First-principles data

At the r2SCAN meta-GGA level, fluorine at the Σ3 (112)[1-10] symmetric tilt grain boundary in fcc iridium (area per solute atom of 0.72 nm²) (remark: not checked against measurements) shows a ΔE_seg,FS from substitutional bulk Ir, solute in as-cleaved position, negative if bound of -3.22 eV.